Formula  Space group  Case  Functional  Remark  Result  observed
NaCl-type potassium bromide  -  (001) surface plane, 19.7 Å thick film  r2SCAN  -  ionization potential 6.3 eV  KBr (Fm-3m): ionisation energy = 8.37 eV (photoelectric threshold)
V5Ta5Si6  Amm2  neutral interstitial N (N(i)), 32-atom supercell, elemental reference states  HSE06  doubtful: it includes the strain energy of another functional's geometry  energy of formation -3.3 eV  -
HfBa2OS3  Immm  (010) surface plane, 7.5 Å thick film  PBEsol  -  surface energy γ 0.7 J m-2  -
Pd7Al3  C2/m  (110) surface, 7.7 Å film  r²SCAN+D3(BJ)  -  calculated E_gap 0.0 eV  -
Sn2Zn6Sc6Si  C2/m  -  WC  -  average DOS within approximately ±0.4 eV of the Fermi level 0.719 states/eV per atom  -
NiCuTe  P4/nmm  (001) surface, 5.8 Å film  r²SCAN+rVV10  -  surface energy γ 0.6 J m-2  -
Au6Pd  P4/mmm  -  r2SCAN  -  atomic volume 18 Å^3/atom  -
1T-zirconium ditelluride  -  K incorporated on the Zr sublattice (K(Zr)), 1/9 substitution  r²SCAN+rVV10  -  average DOS within approximately ±0.4 eV of the Fermi level 0.347 states/eV per atom  -
Al8C2S5O3  P1  -  HSE06  -  atomic volume 16 Å^3/atom  -
NpGe3  P4/mmm  neutral Np monovacancy (V(Np)), supercell of 32 atoms  r2SCAN  -  average DOS within approximately ±0.4 eV of the Fermi level 0.626 states/eV per atom; spin polarisation in the vicinity of the Fermi level 4.26 %; total spin magnetic moment of the cell 3.043 Bohr magnetons; largest atomic spin magnetic moment 3.521 Bohr magnetons  -
GaTi2N  R3m  (11-20) surface plane, 8.9 Å thick film  PBEsol  -  surface energy γ 2.4 J m-2  -
Fe2PdNi  I4/mmm  (100) surface, 7.2 Å film  HSE06  -  calculated E_gap 0.0 eV  -
HfO2  P42/nmc  Te substituting for Hf, 1 in 16  r2SCAN  -  substitutional energy 9.4 eV  -
K2PdNiH6  P-3m1  Cu substituting for Ni, 1 in 6  r2SCAN  -  unit-cell parameter a 5.627 Å; lattice parameter c 4.962 Å; average nearest-neighbor distance at the 6-coordinate dopant site 1.771 Å; volume change per atom 0.321 %  -
BiCu3S4  Pmn2_1  Sn incorporated on the Bi sublattice (Sn(Bi)), 1/4 substitution  HSE06  doubtful: it includes the strain energy of another functional's geometry  substitutional energy -1.5 eV  -
Hf3Au2Al  Fd-3m  -  r²SCAN+D3(BJ)  -  formation enthalpy -0.5 eV per atom  -
Zr3Nb2N5  C2/m  -  PBEsol  -  average DOS within approximately ±0.2 eV of the Fermi level 0.346 states/eV per atom  -
Ba2Ca2SbBiS  I4mm  (100) surface, 10.4 Å film  PBEsol  -  conduction band minimum below the vacuum level 2.0 eV  -
AgCu  P4/mmm  (110) surface, 6.1 Å film  r2SCAN  doubtful  average DOS within approximately ±0.2 eV of the Fermi level 0.243 states/eV per atom  -
Bi3Pd3Sb  R-3  As incorporated on the Bi sublattice (As(Bi)), 1/12 substitution  HSE06  -  average DOS within approximately ±0.4 eV of the Fermi level 0.393 states/eV per atom  -
Ag4LiNaCl6  Cmmm  -  PBEsol  -  calculated E_gap 1.2 eV  -
LaSnSbO6  P312  -  MACE-MPA-0 (machine-learned potential)  -  atomic volume 15 Å^3/atom  -
BiCo2O6  P-31m  (11-20) surface plane, 4.9 Å thick film  PBEsol+DMFT  -  calculated E_gap 0.0 eV  -
anticotunnite lithium oxide  -  Se incorporated on the O sublattice (Se(O)), 1/16 substitution  BEEF-vdW  -  calculated maximum gap around the Fermi energy 5.210 eV; calculated energy of the lowest unoccupied state relative to the highest occupied state 5.210 eV  undoped Li2O (Fm-3m): band gap = 8.0 eV (single crystal)
CdGeTeO6  P312  neutral native Te interstitial (Te(i)), 27-atom supercell, elemental reference states  HSE06  -  energy of formation 5.4 eV  -
Ni2RuW2Si4  P3m1  (11-20) surface plane, 7.8 Å thick film  HISS  -  E_vac − E_F 4.6 eV  -
Cu4MnSc5  P4/mmm  (110) surface plane, 6.7 Å thick film  SevenNet-0 (machine-learned potential)  -  surface energy γ 1.1 J m-2  -
Pd2Ag5  P-1  neutral Ag vacancy (next to 8 Ag and 4 Pd), 28-atom cell, Ag-rich  BEEF-vdW  doubtful: it includes the strain energy of another functional's geometry  energy of formation 0.7 eV  -
RhIr3  P6_3/mmc  -  r²SCAN-L  -  atomic volume 14 Å^3/atom  -
ReNbS4  P-1  vanadium incorporated on the Nb sublattice, 1/6 substitution  rev-vdW-DF2  doubtful: it includes the strain energy of another functional's geometry  substitutional energy 0.3 eV  -
ScYN2  C2/m  -  r2SCAN  -  atomic volume 13 Å^3/atom  -
Ge5Si  P2/m  C incorporated on the Si sublattice (C(Si)), 1/8 substitution  r2SCAN  -  calculated maximum gap around the Fermi energy 0.426 eV; calculated energy of the lowest unoccupied state relative to the highest occupied state 0.426 eV  -